Compound, Symmetry, Case, Theory, Surface energy σ [J/m^2]
C15 HfNi₂ (3 1 1) surface, Fd3̄m, no spin, DFT (PBEsol), 2.40
La2Pd5Cu5, Cmmm, (131) surface, DFT (r2SCAN), 1.45
Ca₂Ga₂Zn₁₅ (0001) surface, R3̄m, -, DFT (r2SCAN), 1.05
AgS₂ (2 0 1) surface, Pa3̄, -, DFT (r2SCAN), 0.42
NiAs-type TiSb, P63/mmc, (10-12) surface, DFT (PBEsol), 1.32
Hf5CoSb2, I4/mcm, (110) surface, DFT (r2SCAN), 1.31
Ga₃HfNi₁₂ (2 1 1) surface, Im3̄m, -, DFT (r2SCAN), 2.25
GeS₄Sr₂ (1 1 2̄) surface, P2₁/m, -, DFT (r2SCAN), 0.40